Calculated properties

| crystal | symmetry | case | theory | remark | net magnetization [μB/atom] |
|---|---|---|---|---|---|
| monoclinic VAlO3 | P21/m | (010) slab, t_film = 12.2 Å | HSE | not the ground state | 0.40 |
| Ir6NiGa5 | - | film with its surfaces parallel to the (001) planes, ~13 Å slab cut parallel to {110} of the cubic parent structure, with Al occupying the outermost Ga sites | HSE | - | 0.18 |
| LiTiSi2O6 pyroxene | - | (001) slab, t_film = 7.4 Å | r2SCAN+D3(BJ) | - | 0.10 |
| Ta4WC5 | - | (100) film, about 14 Å thick ({211} on the underlying cubic axes), with V for the outermost Ta | HISS | - | 0.12 |
| Fe2AlSi | P4/mmm | (110) surface, 15.7 Å film | optB86b-vdW | - | 0.24 |
| rhombohedral MnFe4 | R-3m | - | HSE | - | 2.87 |
| tetragonal KMnTe2 | I-4m2 | (100) slab, t_film = 6.4 Å | TM | doubtful | 0.60 |
| tetragonal Hf2VPt | P4/mmm | (110) slab, t_film = 6.9 Å | BLYP | - | 0.52 |
| tetragonal ScMnSi | P4/nmm | - | r²SCAN | - | 0.81 |
| YMnAu4 | - | film with its surfaces parallel to the (110) planes, thickness t ≈ 8 Å | GGA-PBEsol | - | 0.70 |
| RbMgCrF6 | P312 | - | GGA-PBEsol | - | 0.33 |
| L21 TaCo2Ga | - | (110) slab, t_film = 4.2 Å | GGA-PBEsol | - | 0.00 |
| FeCo2Pt5Ni2 | P4/mmm | (110) surface, 7.6 Å film | BEEF-vdW | - | 1.00 |
| trigonal Ba2NiF6 | P-3m1 | (10-10) slab, t_film = 9.9 Å | r²SCAN | - | 0.22 |
| tetragonal Fe2PtAu | P4/mmm | (110) slab, t_film = 3.8 Å | LDA | - | 1.66 |
| FePt3Ni3 | R3m | - | GGA-PBEsol | - | 0.78 |